DFT results

* K2Mo3O10 [C2/c]: r2SCAN bulk modulus 25 GPa
* TiWC [P4/nmm]: r2SCAN volume 12.6 Å³/atom
* pyrite-type ZnSe2 [Pa-3, cubic]: a learned potential, on slabs that it relaxed and DFT didn't mean surface energy of the equilibrium shape, from slabs that a learned potential relaxed and DFT didn't 0.42 J/m², share of the equilibrium shape on its main form of face, from slabs that a learned potential relaxed and DFT didn't 69 %, flatness of the equilibrium shape, from slabs that a learned potential relaxed and DFT didn't 1, elongation of the equilibrium shape, from slabs that a learned potential relaxed and DFT didn't 1, sphericity of the equilibrium shape, from slabs that a learned potential relaxed and DFT didn't 0.88
* cubic SnPb7Te8 [Fm-3m, cubic]: r²SCAN+rVV10 bulk modulus 45 GPa